We ran PBE+D3 on Mg3Al2Si3N8 [Pm] (remark: doubtful: it includes the strain energy of another functional's geometry) and found that its heat of formation is -1.14 eV per atom. When AlNiLaSb [Pmn2₁, #31] is calculated with PBE, the heat of formation is -0.52 eV per atom. When rocksalt tin monoarsenide is calculated with MACE-MPA-0 (machine-learned potential), the heat of formation is -0.07 eV per atom. We ran PBEsol on VNbN₂ [P6̄, #174] and found that its heat of formation is -1.28 eV per atom. We ran SevenNet-l3i5 (machine-learned potential) on tricobalt boride [Pnma, #62] and found that its heat of formation is -0.23 eV per atom. We ran WC on Zn₃LiNaTe₄ [P4̄3m, #215] and found that its heat of formation is -0.47 eV per atom. When KHS [P21/m] is calculated with PBE+D3 (remark: doubtful: it includes the strain energy of another functional's geometry), the heat of formation is -0.87 eV per atom. In experiments on KHS (R-3m), the formation enthalpy is -265.1 kJ/mol (298 K). When AgCrS2 [R3m] is calculated with SevenNet-0 (machine-learned potential), the heat of formation is -0.49 eV per atom.